Calculated properties

Within r2SCAN+rVV10, HfP2S6 [R3] is found to have a linear pressure coefficient of Eg of -138 meV/GPa, a theoretical V(dE_g/dV) of 2.58 eV, a theoretical hydrostatic deformation potential of the lowest direct gap (dE/d ln V) of 3.08 eV and a modulus of hydrostatic compression of 18.7 GPa.

Tl6SBr4 [P4/mnc] was studied in r2SCAN+rVV10, where its linear pressure coefficient of Eg equals -152 meV/GPa, its theoretical V(dE_g/dV) equals 3.03 eV, its theoretical hydrostatic deformation potential of the lowest direct gap (dE/d ln V) equals 3.03 eV and its modulus of hydrostatic compression equals 19.9 GPa.

Mg6Sn2Ge [P-3m1] was studied in r2SCAN meta-GGA, where its linear pressure coefficient of Eg equals -16.8 meV/GPa, its theoretical V(dE_g/dV) equals 0.82 eV, its theoretical hydrostatic deformation potential of the lowest direct gap (dE/d ln V) equals -3.73 eV and its modulus of hydrostatic compression equals 48.7 GPa.

GaPOS3 [P1] was studied in r2SCAN meta-GGA, where its linear pressure coefficient of Eg equals -43.6 meV/GPa, its theoretical V(dE_g/dV) equals 1.14 eV, its theoretical hydrostatic deformation potential of the lowest direct gap (dE/d ln V) equals 0.01 eV and its modulus of hydrostatic compression equals 26.1 GPa.

Within r2SCAN+rVV10, C18H48Ge4Si [R3] is found to have a linear pressure coefficient of Eg of 162 meV/GPa, a theoretical V(dE_g/dV) of -1.63 eV, a theoretical hydrostatic deformation potential of the lowest direct gap (dE/d ln V) of -1.94 eV and a modulus of hydrostatic compression of 10.1 GPa.

Within r2SCAN+U, Rb2CoF6 [Fm-3m] is found to have a linear pressure coefficient of Eg of -23.7 meV/GPa, a theoretical V(dE_g/dV) of 0.52 eV, a theoretical hydrostatic deformation potential of the lowest direct gap (dE/d ln V) of 0.46 eV, a logarithmic volume derivative of the magnetic moment of 0.09 and a modulus of hydrostatic compression of 21.9 GPa.

Within r2SCAN+U, SrVF5 [P21/c] is found to have a linear pressure coefficient of Eg of -13.5 meV/GPa, a theoretical V(dE_g/dV) of 0.87 eV, a theoretical hydrostatic deformation potential of the lowest direct gap (dE/d ln V) of 0.82 eV, a logarithmic volume derivative of the magnetic moment of 0.00 and a modulus of hydrostatic compression of 64.3 GPa.

Within r2SCAN+U, FeW3(PO4)6 [P1] is found to have a linear pressure coefficient of Eg of 0.5 meV/GPa, a theoretical V(dE_g/dV) of -0.03 eV, a theoretical hydrostatic deformation potential of the lowest direct gap (dE/d ln V) of -0.06 eV, a logarithmic volume derivative of the magnetic moment of 0.09 and a modulus of hydrostatic compression of 59.1 GPa.